{"compound": "Ga5NAs3Sb", "space_group": "R3m", "method": "BEEF-vdW", "V/N [Å3/atom]": 22.9}